1. (001) LiTlHgTe2 surface (C2/m, monoclinic), t_film = 9.1 Å: DFT-PBEsol ionization potential 4.83 eV
2. (001) wolframite-type magnesium molybdate surface (P2/c, monoclinic), t_film = 4.9 Å: DFT (r2SCAN) ionization potential 8.05 eV
3. HfS (hafnium monosulfide) (I4_1md, tetragonal), (100) slab, t_film = 11.8 Å: HSEsol ionization potential 4.32 eV
4. YScCS (R3m), (11-20) surface, 8.9 Å film: DFT (r2SCAN) ionization potential 3.34 eV
5. SrO2 (strontium peroxide), (100) film, thickness: approx. 10 Å: DFT (r2SCAN) ionization potential 4.25 eV
6. BiAs3S6 (P21/m), sheet, 2 layers: N12 ionization potential 5.02 eV
7. Pb2CdSeTe2 (C2/m), (110) surface, 8.3 Å film: DFT-PBEsol ionization potential 4.73 eV
8. (110) ordered Cd0.5Zn0.5S surface (Pmn2_1, orthorhombic), t_film = 3.4 Å: r²SCAN+rVV10+SOC ionization potential 6.12 eV
9. (100) ordered Mg0.5Hg0.25Zn0.25Se surface (I-42m, tetragonal), t_film = 11.9 Å: HSEsol ionization potential 6.13 eV
10. (100) MgCd2SSe2 surface (Cmc2_1, orthorhombic), t_film = 6.3 Å: DFT (r2SCAN) ionization potential 6.40 eV
11. Ga4BAs3Sb2 (R3m), (11-20) surface, 8.0 Å film: DFT (r2SCAN) ionization potential 4.93 eV
12. InAl4Sb5 (I-4m2), (100) surface, 6.6 Å film: HISS+SOC ionization potential 5.31 eV
13. (11-20) CdAlSbS surface (R3m, rhombohedral), t_film = 10.6 Å: rev-vdW-DF2 ionization potential 5.29 eV
14. (100) AlSiP3 surface (Pnma, orthorhombic), t_film = 8.8 Å: DFT-PBEsol (remark: doubtful: the cells may differ in a second way, such as a distortion that only some of them made, so their differences needn't come from the stated change) ionization potential 4.94 eV
15. HfPtS3Se, P substituting for Se in a sheet, 16.7% P: r²SCAN+D3(BJ) (remark: doubtful) ionization potential 6.43 eV
16. AgGaO2 (silver gallium oxide) (Pna2_1, orthorhombic), (010) slab, t_film = 10.6 Å: DFT (r2SCAN) ionization potential 6.32 eV
17. (11-20) NaYSSe surface (R3m, rhombohedral), t_film = 4.0 Å: r²SCAN+D3(BJ)-ATM ionization potential 5.76 eV
18. VPt3S2Se6, Rh_Pt center (site 3 of 3) in a sheet, 16.7% Rh doping: DFT (r2SCAN) ionization potential 5.70 eV
19. PbZrF6 (Cmme), (110) surface, 12.5 Å film: vdW-DF-C09 ionization potential 8.43 eV
20. (010) ordered In0.8Ga0.2P0.2As0.8 surface (Cm, monoclinic), t_film = 8.4 Å: r²SCAN+rVV10 ionization potential 5.22 eV
21. (010) ordered In0.4Ga0.6As0.2Sb0.8 surface (Imm2, orthorhombic), t_film = 8.8 Å: DFT (r2SCAN) ionization potential 4.69 eV
22. Sn2SSe3 (Cm), sheet, 2 layers: r²SCAN+rVV10 (remark: doubtful) ionization potential 6.29 eV
23. FrKI2 (R-3m), (10-10) surface, 9.0 Å film: DFT (r2SCAN) ionization potential 5.25 eV
24. Li2NbVSe4 (P-6m2), (11-20) surface, 8.6 Å film: hybrid DFT (HSE06) (remark: doubtful) ionization potential 4.63 eV